Computed values

Al2N5Sc3 in Immm, orthorhombic by DFT-PBEsol (remark: doubtful) -> effective mass of electrons 0.35 m_e
AlO4RbSi in P63, hexagonal by DFT-PBE -> effective mass of electrons 0.46 m_e